Simulation summary

With r2SCAN, we obtain for CuNiSeS in R3m a zz component of the Cu electric-field-gradient tensor in its principal axis system of 2.58 ×10²¹ V/m², an EFG asymmetry parameter η at the Cu site of 0.23, a magnitude of the Cu quadrupole coupling constant of 13.7 MHz, a maximum copper nuclear quadrupole resonance (NQR) frequency of 6.93 MHz, a zz component of the Ni electric-field-gradient tensor in its principal axis system of 2.49 ×10²¹ V/m² and an EFG asymmetry parameter η at the Ni site of 0.36.
Calculations on La6P2Te3Se in C2/m with r2SCAN+rVV10 yield an unscreened intraband plasma energy of 2.65 eV, a minimum principal-axis bare plasma energy ħω_p,min of 2.12 eV, a ħω of the lowest plasmon of 1.64 eV, a width of the transparent region above the plasmon frequency of 0.00 eV, a solar absorptance at zero transmittance of 60 % and a light transmittance τv of a 10 nm layer of 72 %.
With r2SCAN, we obtain for Sc5Ir4Al in P4/mmm a ΔHf of -1.00 eV atom⁻¹.
Calculations on Ta3NbGa2B2 in P3m1 with r2SCAN yield a reflectivity (450 nm) of 44 %, a reflectivity (550 nm) of 46 %, a reflectivity (633 nm) of 48 % and a reflectivity (650 nm) of 48 %.
With r2SCAN, we obtain for Pb2CdUO6 in P21/c an electron m* at 12° relative to the a–b plane normal of 20 m_0, an electron effective mass along b of 21 m_0 and a me* (12° from [100]) of 43 m_0.
Calculations on Sc10In3Bi3 in P-62m with r2SCAN yield a ΔHf of -0.61 eV atom⁻¹.
With r2SCAN+U, we obtain for U2O2Cl4F in Cmmm a magnetic moment at the Cl site of 0.00 μ_B.
With r2SCAN+rVV10, we obtain for Nd4S3Br6 in C2/c (remark: 4f levels left out) a computed bandgap of 3.15 eV.
Calculations on Rb4MoF10 in Cm with r2SCAN yield a m*h,b of 5.9 m_0.
Calculations on MgAg2Zn2 in P4/mbm with r2SCAN yield a zz component of the Zn electric-field-gradient tensor in its principal axis system of 2.61 ×10²¹ V/m², an EFG asymmetry parameter η at the Zn site of 0.22, a magnitude of the Zn quadrupole coupling constant of 7.70 MHz and a maximum zinc nuclear quadrupole resonance (NQR) frequency of 2.29 MHz.
With r2SCAN, we obtain for W2Al in P-3m1 a volume-normalised absorption cross-section of a small spherical particle in water over 400–700 nm of 8.8 μm²/μm³ and a volume-normalised absorption cross-section of a small spherical particle in water over 700–1350 nm of 7.7 μm²/μm³.
Calculations on BiGaIr2S6 in P21/m with r2SCAN yield a second-order elastic constant C46 of -6.9 GPa.